{"compound": "orthorhombic Ag2SiTe3(010) surface", "space_group": "Cmc21", "system": "7.6-Å-thick slab", "method": "r²SCAN+D3(BJ)+SOC", "remark": "doubtful: it includes the strain energy of another functional's geometry", "surface energy [J/m²]": 0.28}
{"compound": "tetragonal Ti5WRu4", "space_group": "P4/mmm", "method": "HSE12", "density of states within about 0.2 eV of the Fermi level [states/eV per atom]": 0.273}
{"compound": "monoclinic Li4Ca3Si2N6", "space_group": "C2/m", "system": "neutral native nitrogen interstitial, 30-atom simulation cell", "method": "AM05", "net spin moment of the cell [μB]": 1, "largest spin moment on one atom [μB]": 0.332}
{"compound": "2H-TaS2", "system": "tellurium atom occupying a sulfur lattice site, site fraction 1/16", "method": "PET-MAD-S 1.6 (machine-learned potential)", "remark": "doubtful: it includes the strain energy of another functional's geometry", "substitution energy [eV]": 1.25}
{"compound": "CuSiF6", "space_group": "P-1", "system": "neutral F interstitial, 32-atom cell", "method": "DFT-PBEsol", "net spin moment of the cell [μB]": 5, "largest spin moment on one atom [μB]": 0.893}
{"compound": "Hf3ScAs2", "space_group": "P-4m2", "method": "DFT (LDA)", "remark": "doubtful", "density of states within about 0.4 eV of the Fermi level [states/eV per atom]": 0.634}
{"compound": "tetragonal HfAlC2", "space_group": "P4/mmm", "system": "neutral aluminum on the hafnium site, 32-atom cell, μi = μi(pure element)", "method": "DFT-r2SCAN", "formation energy [eV]": 2.74}
{"compound": "monoclinic Sr6SeTe5", "space_group": "C2/m", "method": "DFT-PBEsol", "lowest optical phonon at the zone centre (negative if imaginary) [cm⁻¹]": 61.76}
{"compound": "trigonal Sc3AgAl3Ge2", "space_group": "P31m", "system": "neutral aluminum monovacancy, 27-atom simulation cell", "method": "MN12-SX", "density of states within about 0.4 eV of the Fermi level [states/eV per atom]": 0.368}
{"compound": "Ca3MgS2O2", "space_group": "Cmmm", "method": "DFT (LDA)", "volume [Å³ per atom]": 16.9}
{"compound": "cubic BaPdIn(110) surface", "space_group": "P213", "system": "10.1-Å-thick slab", "method": "DFT-r2SCAN", "work function [eV]": 2.46}
{"compound": "tetragonal Co2ZrSi2", "space_group": "I4/mmm", "system": "magnesium atom occupying a cobalt lattice site, site fraction 1/10", "method": "DFT-r2SCAN", "lattice constant a [Å]": 3.749, "lattice constant c [Å]": 9.711, "mean distance from the doped site to its 4 nearest neighbours [Å]": 2.399, "change in volume per atom [%]": 2.775}
{"compound": "Ba4As2Se", "space_group": "Fd-3m", "method": "PBEsol+D3(BJ)", "electron effective mass [electron masses]": 0.43}
{"compound": "hexagonal TaNbInC(11-20) surface", "space_group": "P-6m2", "system": "6.3-Å-thick slab", "method": "SG4", "theoretical band gap [eV]": 0.00}
{"compound": "Au3Cu", "space_group": "Pm-3m", "system": "Cr substituting for Au, 16.7% Cr", "method": "DFT-r2SCAN", "density of states within about 0.4 eV of the Fermi level [states/eV per atom]": 0.308, "spin polarisation near the Fermi level [%]": -5.08, "net spin moment of the cell [μB]": 4.502, "largest spin moment on one atom [μB]": 3.979}
{"compound": "LaAuZnAs2", "space_group": "P3m1", "system": "(11-20) surface, 4.3 Å film", "method": "DFT-HSE06", "theoretical smallest direct gap [eV]": 1.734}
{"compound": "tetragonal BaCo2B2", "space_group": "I4/mmm", "system": "neutral carbon interstitial defect, 25-atom simulation cell", "method": "r²SCAN+rVV10", "density of states within about 0.4 eV of the Fermi level [states/eV per atom]": 0.433}
{"compound": "rhombohedral MgCN2", "space_group": "R-3m", "system": "tellurium atom occupying a magnesium lattice site, site fraction 1/8", "method": "DFT-HSE06", "substitution energy [eV]": 7.26}
{"compound": "Hf2PtSe3Te3", "system": "sulfur atom occupying a selenium lattice site (site 2 of 3) in a sheet, site fraction 1/9", "method": "DFT (LDA)", "theoretical widest gap near the Fermi level [eV]": 0.382, "theoretical gap between filled and empty levels [eV]": 0.382}
{"compound": "Au2Cu", "system": "(001) film, about 11 Å thick, with Zn for the outermost Au", "method": "DFT (LDA)", "work function [eV]": 4.06}
{"compound": "monoclinic Ga3Al4BN8", "space_group": "Cm", "system": "neutral native boron interstitial, 48-atom cell, μi = μi(pure element)", "method": "BLYP", "remark": "doubtful: it includes the strain energy of another functional's geometry", "formation energy [eV]": 4.12}
{"compound": "half-Heusler VRuSb", "space_group": "F-43m", "system": "iridium atom occupying a ruthenium lattice site, site fraction 1/8", "method": "DFT-r2SCAN", "remark": "doubtful: the moment doesn't fit the electron count, so bands are partly filled on this k-mesh", "theoretical widest gap near the Fermi level [eV]": 0.305, "theoretical gap between filled and empty levels [eV]": 0.000}
{"compound": "tetragonal Y2Ge2O7", "method": "DFT-HSE06", "shear modulus (Hill average) [GPa]": 62.81, "Young's modulus (Hill average) [GPa]": 164.9, "elastic constant C11 [GPa]": 266.0, "elastic constant C12 [GPa]": 90.86, "elastic constant C13 [GPa]": 82.97, "elastic constant C33 [GPa]": 274.8}
{"compound": "monoclinic ordered Cd0.75Zn0.25S", "space_group": "Pm", "method": "DFT-HSE06", "theoretical widest gap near the Fermi level [eV]": 2.256, "theoretical gap between filled and empty levels [eV]": 2.256}